[TPSS] hafnium niobium sulfide Hf3NbS8 (Pm-3m, cubic), pressure: 4.5 GPa (remark: doubtful: the average over energy may be far from the value at the Fermi level itself, and can even change the other way): DOS within ~0.4 eV of EF = 0.470 states/eV per atom
[DFT (PBEsol)] VSeTe, freestanding sheet: highest spin moment of any atom = 1.003 μB
[HSE06@PBE] fergusonite lutetium orthotantalate (C2/c, monoclinic): calculated band-gap energy = 6.0 eV
[DFT-LDA] ordered Sn0.25Ge0.75 (P-4m2, tetragonal), (100)-plane biaxial strain: +2%: cell volume per atom = 25 Å^3/atom
[DFT (PBE)] scandium indium aluminum nitride Sc3In2Al3N8 (Cm, monoclinic): cell volume per atom = 11 Å^3/atom
[r2SCAN meta-GGA] Na2PtO2 (Immm), +1.5% uniaxial strain along [001]: lowest optical phonon frequency at Γ (imaginary shown as negative) = 131.5 cm-1, relative permittivity εr (electronic contribution, averaged over directions) = 4.124, long-wavelength index of refraction (isotropic average) = 2.031
[DFT (PBE)] TaWN2 (P-6m2): calculated band-gap energy = 0.0 eV
[HSE06@PBE] BiSb5Te9, sheet: calculated band-gap energy = 1.1 eV